Simulation summary

rev-vdW-DF2//r2SCAN+rVV10 run on clean (0001) surface of ruthenium, bis(cyclopentadienyl)dimethylhafnium adsorbed on a full inhibitor layer of butanethiol (bound by BuSH → C4H9S* + ½ H2; 5.7 per nm²), less one molecule per cell,, A = 1.57 nm² per cell (remark: not checked against measurements) finished: E_ads of the molecule (negative = bound) = -0.61 eV
optB88-vdW//r2SCAN+rVV10 run on a-SiO2 with a surface OH coverage of 4.1 per nm², tris(tert-butoxy)(hydroxy)silane adsorbed on a full inhibitor layer of (dimethylamino)trimethylsilane (bound by SiMe3(NMe2) + H* → SiC3H9* + C2H7N; 2.8 per nm²), A = 1.45 nm² per cell (remark: not checked against measurements; one patch of a glass that a learned potential made; the slab has a lower form) finished: E_ads of the molecule (negative = bound) = -1.04 eV
HSE06-D3(BJ)//r2SCAN+rVV10 run on Cu2O(100) with 5.6 bridging OH per nm² (a model of copper's native oxide), carrying the product of Ru(chd)(CO)3 → Ru(chd)(CO)2* + CO, H2 adsorbed, 1.43 nm² cell (remark: not checked against measurements) finished: E_ads of the molecule (negative = bound) = -0.12 eV
optB88-vdW//r2SCAN+rVV10 run on bare Cu(110), MoO2Cl2 adsorbed on a full inhibitor layer of aniline (bound by aniline → C6H6N* + ½ H2; 3.7 per nm²), less one molecule per cell,, 1.08 nm² cell (remark: not checked against measurements) finished: E_ads of the molecule (negative = bound) = -2.28 eV